Calculated properties

| Crystal | Symmetry | System | Theory | Remark | Result |
|---|---|---|---|---|---|
| interstitial H near the HfO$_2$/In-terminated InP(001) interface | - | 1.3 Å into the InP from interface 2, the lower cation-terminated (001) face of InP against HfO2, bonded to 1 O at charge +1, bonded to 1 Hf + 1 In at charge -1 | HSE06 | one site in one model; one charge is only metastable; its depth differs with its charge; this method missed its lab check; includes rebonding | vertical level above valence band of InP (charge 0 to +1) 0.79 eV; relaxation energy after the vertical transition (charge 0 to +1) 2.46 eV; mass-weighted displacement ΔQ between the charge states (+1/0) 8.9 amu^½ Å |
| amorphous Ga-Zn-O with Ga:Zn = 2:1 | - | O atom (bonded to 2 Ga and 2 Zn; 2.90 Å from the defect) at an O vacancy holding one H (charge -1; as H on metal; the missing O was bonded to 2 Ga and 1 Zn; nearest metals Ga at 1.4 Å, Zn at 1.8 Å, Ga at 2.2 Å, Ga at 3.1 Å and Ga at 3.2 Å) | r2SCAN | such values missed their lab check; a learned potential made the glass; metals trap two of the electrons | quadrupole coupling C_Q of ¹⁷O -4.68 MHz; field-gradient asymmetry η 0.42 |
| gaseous Al(Me-amd) | - | name: (N,N'-dimethylacetamidinato)aluminium | binary-encounter-Bethe (BEB) theory on G0W0 levels//ωB97X-D3(BJ) | not checked against measurements | electron energy at the peak of the ionization cross section 68 eV |
| the gas-phase protolysis SiBr(NH2)3 + NH3 → Si(NH2)4 + HBr | - | - | ωB97X-D3(BJ) | - | Si-Br distance (reacting bond in the first reactant) 2.24 Å; Si-Br Mayer bond order (reacting bond in the first reactant) 1.05; Hirshfeld charge on the Si in the first reactant 0.43 e; H-N distance (reacting bond in the second reactant) 1.01 Å; H-N Mayer bond order (reacting bond in the second reactant) 1.00 |
| adsorbate-free Mo(110) | - | Cl atom (in Cl3Ta; bonded to Ta, and to 2 Mo of the surface) of reacted TaCl5 (split into Cl3Ta (on Mo) and 2 × Cl (on Mo)), surface coverage 0.89 nm⁻² | PBEsol ΔSCF on r2SCAN+rVV10 geometries | not checked against measurements; other products may be lower | core-level Cl 2p3/2 binding-energy shift (relative to Cl bonded to Ta in gaseous TaCl5, a mean over 5 such atoms, after adding the adsorbate-free surface's work function) -1.69 eV |
| zinc and zirconium co-doped GaN, hexagonal BN-like polymorph with planarity enforced, 16.7% and 16.7% of cation sites respectively | - | ε$_{xx}$ = ε$_{yy}$ = 0% referred to the wurtzite phase's (0001) plane, one SQS realization, Ga$_{32}$Zn$_8$Zr$_8$N$_{48}$ | r2SCAN+rVV10 | not checked against measurements | lattice constant a 3.267 Å; lattice constant c 5.008 Å |
| Bi4 cluster adsorbed on monolayer WS$_2$ | - | no reaction with the surface | r2SCAN+rVV10 in VASP | this method missed its lab check | energy of the heaped or upright form less the flat-lying form -1.56 eV |
| bare Ir(111) | - | band of the symmetric Ru-O stretch of O bonded to Ir and Ru (one mode per cell) at the reacting site after the step RuO4 → RuO3* + O*, 1.0 nm² cell | rev-vdW-DF2 | not checked against measurements; the product may have lower forms | infrared intensity (per cell, field normal to the surface) 1.8 km/mol |
| AlRu | No. 221 | Cu-O pair (Cu on Ru's site and interstitial O), CsCl-structured host, 108-site supercell, separation 2.31 Å, disjoint first-neighbour shells, local environment of O: 2 Al, 1 Ru | r2SCAN | - | shortest O-Al distance 1.79 Å |
| As vacancy near the interface of pseudomorphic In$_{0.5}$Ga$_{0.5}$As on InP(001) | - | 3.7 Å from interface 1 on the In$_{0.5}$Ga$_{0.5}$As side, at a site with 2 Ga and 2 In nearest neighbours | HSE06 | one site in one model; one charge is only metastable; this method missed its lab check | transition level above valence band of In0.5Ga0.5As (+3/+1) -0.24 eV; transition level below conduction band of In0.5Ga0.5As (+3/+1) 0.76 eV; transition level above valence band of InP (+3/+1) 0.22 eV; transition level below conduction band of InP (+3/+1) 1.10 eV; transition level above valence band of In0.5Ga0.5As (+2/+1) -0.54 eV; transition level below conduction band of In0.5Ga0.5As (+2/+1) 1.05 eV |
| Co | No. 225 | F-O pair (F off-centre on a vacant Co site and interstitial O), 108-site supercell, pair separation 3.79 Å, 1 common host neighbor, F coordinated by 4 Co and O by 6 Co | r2SCAN | not checked against measurements; r2SCAN overstates cobalt's moment; may include binding to the vacancy beside F; the interaction reaches far, so further shells and periodic images may matter | binding energy (positive if they attract) -0.144 eV |
| SiH$_2$CH$_3$ adsorbed on Co/Si-terminated CoSi(100) precovered with 1.9 ethylcyclopentadienyl groups per square nanometre | - | slab cell with a surface area of 1.56 nm² | RPBE//rev-vdW-DF2 | the same calculation in rev-vdW-DF2 missed its lab check on clean surfaces | formation energy (against CH4(g), SiH4(g) and H2(g)) -0.27 eV |
| clean C54-TiSi$_2$(001) slab | - | Cl atom (in Cl3W; bonded to W) of reacted WCl6 (split into Cl3W (on Si and Ti) and 3 × Cl (on Ti)), surface coverage 0.64 nm⁻² | r2SCAN+rVV10 | the thin slab distorts; the surface is metastable, as it has a lower form; other products may be lower | bond length Cl-W 2.32 Å; height above the adsorbate-free surface's top heavy atom 4.0 Å |
| amorphous In-Ga-Zn oxide (In:Ga:Zn = 1:1:2) | - | O atom (bonded to 2 In and 2 Zn; 3.72 Å from the defect) at an O vacancy (charge 0; the missing O was bonded to 1 Ga and 2 Zn; nearest metals Zn at 1.6 Å, Ga at 1.6 Å, Zn at 2.1 Å, Zn at 3.3 Å and Ga at 3.3 Å) | HSE06 on r2SCAN geometries | such values missed their lab check; a learned potential made the glass; includes a lasting rearrangement of the glass | quadrupole coupling C_Q of ¹⁷O -3.46 MHz |
| α-quartz SiO2 | P3221 | C on Si's site next to Zr on Si's site, in its lowest form at each charge | DD-r2SCAN | the supercell may bias an open shell's anisotropy; not checked against measurements | slope of the formation energy with tensile biaxial strain in the (001) plane (charge +1, Fermi level at the valence band top) -96 meV/%; slope of the formation energy with tensile strain under uniaxial stress along [100] (charge +1, Fermi level at the valence band top, minimum over orientations) -52 meV/%; slope of the formation energy with tensile strain under uniaxial stress along [100] (charge +1, Fermi level at the valence band top, maximum over orientations) -22 meV/% |
| β-Ga2O3 | C2/m | Bi on Ga's site, charge +1, spin 1/2, on the Ga site with 6 O at a mean 2.00 Å, about Cs symmetry, nucleus: Ga with 6 O at 1.93 to 2.09 Å, 5.52 Å from the atom with the most spin, mean of 2 alike | r2SCAN on HSE06 geometries | - | quadrupole coupling eQVzz/h of ⁶⁹Ga 11.5 MHz; net spin on the atom (in its Voronoi cell) 0.001 electrons |